When C9H21ClF3N3Si (R3c) is calculated with r2SCAN+rVV10, the band-gap shift per unit pressure is 258 meV/GPa, the computed band gap volume deformation potential is -3.51 eV, the computed dE_g^dir/d ln V is -3.51 eV and the bulk modulus B is 13.6 GPa.
When Ti5Mn (P4/mmm) is calculated with r²SCAN, the bare Drude plasma energy is 2.98 eV, the minimum unscreened ħω_p over polarizations is 2.27 eV, the lowest plasmon excitation energy is 17.11 eV, the solar absorptance α_s (opaque) is 42 %, the luminous transmittance T_lum for a 10 nm thin film is 21 % and the hyperbolic bandwidth is 0.00 eV.
When La₂BiO₅ (C2) is calculated with r²SCAN, the C46 is -14.4 GPa.
When SrBiS₂F (P4/nmm) is calculated with r2SCAN+rVV10, the magnitude of e²qQ/h at the Bi site is 634 MHz, the highest zero-field quadrupole resonance frequency of the Bi nuclei is 106 MHz, the principal component of the electric field gradient at the fluorine site is 0.79 ×10²¹ V/m² and the asymmetry parameter of the electric field gradient at F is 0.00.